Simulation summary

α-AlF3(01-12) at its fivefold site, ligand transfer F* + SiCl3(CH3) → Cl* + SiFCl2(CH3), which hands Cl to a top Al atom (originally bonded to 5 F), 1.92 nm² cell
functional: rev-vdW-DF2//r2SCAN+rVV10
remark: not checked against measurements
energy of the most strongly bound state found relative to the separated reactants: -1.28 eV